Within r²SCAN+U, Mn<sub>2</sub>O<sub>5</sub>As (space group C2/c) is found to have a density of 4.43 g/cm³.